* clean Al(111), Hf atom (bonded to 3 N and 5 C) of intact adsorbed HfCp(NMe2)3, coverage = 0.91/nm2: r2SCAN+rVV10 distance from Hf to its nearest bonded N neighbour 2.00 Å, maximum Hf–N bond length 2.28 Å, distance from Hf to its nearest bonded C neighbour 2.49 Å, maximum Hf–C bond length 2.53 Å, z − z(top heavy atom of the adsorbate-free surface) 4.3 Å
* OH/H-terminated Si(100)-(2×1) (one of each per dimer, all OH on the same side of the dimer row), Hf atom (bonded to 4 N, and to O of the surface) of intact adsorbed Hf(NEtMe)4, coverage = 0.42/nm2: r2SCAN+rVV10 (remark: the surface is metastable, as it has a lower form; at best metastable, as a reacted form is lower) distance from Hf to its nearest bonded N neighbour 2.02 Å, maximum Hf–N bond length 2.12 Å, distance from adsorbate Hf to the bonded surface O atom 2.55 Å, z − z(top heavy atom of the adsorbate-free surface) 2.6 Å
* aminated monoclinic HfO2(001), with 3.8 bridging NH2 and 3.8 bridging OH per nm², Hf atom (bonded to 4 N, and to O and N of the surface) of intact adsorbed Hf(NMe2)4, coverage 0.95 per nm²: r2SCAN+rVV10 (remark: the surface is metastable, as it has a lower form; at best metastable, as a reacted form is lower) distance from Hf to its nearest bonded N neighbour 2.05 Å, maximum Hf–N bond length 2.40 Å, distance from adsorbate Hf to the bonded surface O atom 2.11 Å, distance from adsorbate Hf to the bonded surface N atom 2.77 Å, z − z(top heavy atom of the adsorbate-free surface) 1.7 Å
* Ru(0001) with 1 ML of H in fcc sites, Hf atom (in C16H41HfN4, which has no bond to the surface; bonded to 4 N) of reacted Hf(NEt2)4 (turned into C16H41HfN4 (with H from the slab, with no bond to the surface)), coverage = 0.63/nm2: r2SCAN+rVV10 (remark: other products may be lower) distance from Hf to its nearest bonded N neighbour 2.00 Å, maximum Hf–N bond length 2.31 Å, z − z(top heavy atom of the adsorbate-free surface) 4.9 Å